DFT results

PW6B95-D3(BJ)//ωB97X-D3(BJ) gives the gas-phase reaction Ru(EtCp)(dmpd) + SiH(NH2)3 → RuH(dmpd) + Si(NH2)3(cyclo[C(CH2CH3)CHCHCHCH]) (second reactant: a molecular model of a hydride on nitride; surface modeled: silicon nitride; dmpd: 2,4-dimethylpentadienyl) (remark: not checked against measurements; the saddle lies below the separated products; another of the model's groups binds in the highest saddle, which may lie too low) a singlet TS enthalpy relative to isolated reactants (T = 298 K) of 167.4 kJ mol⁻¹. r²SCAN on HSE06 geometries predicts that As_{Al} in wurtzite aluminum nitride (P6_3mc) (charge -3, spin 1/2, about C1 symmetry, nucleus: N with 4 Al at 1.86 to 1.94 Å, 3.17 Å from the atom with the most spin) (remark: this charge is never the stable one) has a ¹⁴N nuclear quadrupole coupling constant of -0.20 MHz and a Voronoi atomic spin population ρ of 0.050 electrons.